Simulation summary

Task: estimate the DFT (r2SCAN) result for S on the Si site at the Σ11 (113)[1-10] symmetric tilt grain boundary in fluorite CoSi2 (substituting on the most open Si site, one solute atom per 0.94 nm²) (remark: not checked against measurements).
Answer: segregation energy relative to a substitutional site in bulk CoSi2 (negative = favorable segregation) -0.14 eV